{"formula": "3R-niobium disulfide", "case": "(0001) plane strained biaxially by -0.5%", "xc": "r2SCAN+D3(BJ)", "volume per atom [Å3/atom]": 19.3}